Simulation summary

A neutral Sn-on-Pt antisite in SnPt2Se6 (P-3m1) (36-atom cell) was studied in r²SCAN (remark: doubtful: the average over energy may be far from the value at the Fermi level itself, and can even change the other way), where its density of states within about 0.4 eV of the Fermi energy equals 0.109 states/eV per atom.
A neutral vacancy on the cesium sublattice (V_Cs) in Cs1 Rb1 (P4/mmm) (32 atoms per supercell) was studied in LDA, where its density of states within about 0.4 eV of the Fermi energy equals 0.958 states/eV per atom.
Within PBE, a neutral interstitial oxygen atom (O_i) in Mo6 S8 Sb1 (R-3) (30 atoms per supercell) is found to have a density of states within about 0.4 eV of the Fermi energy of 0.338 states/eV per atom.
A substitutional carbon impurity at the nitrogen site (C_N) in Mo1 N2 Zr1 (P-6m2) (substituted fraction x = 1/18) was studied in r²SCAN, where its density of states within about 0.4 eV of the Fermi energy equals 0.425 states/eV per atom.
Within r²SCAN, rhodium (Rh) is found to have a density of states within about 0.4 eV of the Fermi energy of 1.370 states/eV per atom.
Within PBE+D3(BJ), S4 Sn1 Ti1 (C2/m) is found to have a density of states within about 0.4 eV of the Fermi energy of 0.209 states/eV per atom.
Within r²SCAN, a neutral vacancy on the zirconium sublattice (V_Zr) in Hf1 N3 Ti1 Zr1 (P3m1) (24 atoms per supercell) is found to have a density of states within about 0.4 eV of the Fermi energy of 0.308 states/eV per atom.
A substitutional gallium impurity at the germanium site (Ga_Ge) in Ge1 Se4 Sn1 (P-3m1) (substituted fraction x = 1/4) was studied in LDA (remark: doubtful), where its density of states within about 0.4 eV of the Fermi energy equals 0.321 states/eV per atom.
Within AM05, neutral antisite titanium on the silicon sublattice (Ti_Si) (site 3 of 4) in Hf1 Si4 Ti1 (Amm2) (30 atoms per supercell) is found to have a density of states within about 0.4 eV of the Fermi energy of 0.380 states/eV per atom.
Within PW91, Ti3NbSi8 (Amm2) is found to have a density of states within about 0.4 eV of the Fermi energy of 0.332 states/eV per atom.
Within LDA, C substituting for N in TiMoN2 (P-6m2) (under +0.8% of biaxial strain in the (0001) plane, 25% C) is found to have a density of states within about 0.4 eV of the Fermi energy of 0.458 states/eV per atom.
Within r²SCAN, a neutral vacancy on the gold sublattice (V_Au) in Au1 Sn1 Y1 (P63mc) (36 atoms per supercell) is found to have a density of states within about 0.4 eV of the Fermi energy of 0.152 states/eV per atom.
Al4 Cu1 Ga1 O8 (F-43m) was studied in LDA, where its density of states within about 0.4 eV of the Fermi energy equals 0.055 states/eV per atom.
C1 N1 Ti1 V1 (R3m) was studied in LAK, where its density of states within about 0.4 eV of the Fermi energy equals 0.418 states/eV per atom.
P substituting for B in α-WB (I41/amd) (12.5% P) was studied in PBE, where its density of states within about 0.4 eV of the Fermi energy equals 0.374 states/eV per atom.
Neutral antisite arsenic on the copper sublattice (As_Cu) in As2 Cu2 Sr1 (I4/mmm) (25 atoms per supercell) was studied in LDA, where its density of states within about 0.4 eV of the Fermi energy equals 0.316 states/eV per atom.